HSE06-D3(BJ)//r2SCAN+rVV10 predicts that the reaction O-H* + RuO4 → O-RuO3(OH)* at a full inhibitor layer of butylphosphonic acid (bound by BuPO3H2 + OH* → PC4H10O3* + H2O; 3.4 per nm²) on amorphous SiO2 with 4.1 OH per nm² (1.45 nm² cell) (remark: not checked against measurements; one patch of a glass that a learned potential made; the slab has a lower form) has a transition-state energy relative to the separated reactants of 1.73 eV, an Ea from the adsorbed state of 2.43 eV, a change in transition-state energy on inhibition, inhibited minus uninhibited, most favourable site on each surface of 0.92 eV and a reaction energy from the separated reactants to the adsorbed products of 1.70 eV.